formula, space group, case, observed, theory, theoretical band gap [eV]
Ti3SiO8, "C2/m, no. 12", biaxially strained by +1.6% in the (001) plane, -, PBEsol, 1.3
chalcopyrite AgInS2, I-42d, +1% biaxial strain in the (110) plane, "unstrained AgInS2 (chalcopyrite, I-42d): band gap = 1.9 eV", PBEsol, 0.2
Pb2Sn2S3Se, Pm, +4.5% shear strain between [010] and [100], -, PBEsol, 0.0
Pd6GeSi2, "P-62m, no. 189", biaxially strained by +3% in the (0001) plane, -, PBE, 0.0